Compound & Symmetry & Theory & Volume [Å^3/atom] \\
\hline
VCd3Ga3 & R-3m & DFT-HSE06 & 18.9 \\